Formula  Symmetry  Case  Functional  Sn isomer shift δ (vs. CaSnO3 or SnO2) [mm/s]  QS(Sn) [mm/s]  zz component of the Sn electric-field-gradient tensor in its principal axis system [×10²¹ V/m²]  Asymmetry parameter of the electric field gradient at Sn
Sc3Sn  I4/mmm  119Sn nuclear gamma resonance (NGR) spectrum  r2SCAN  1.63  -0.61  7.38  0.00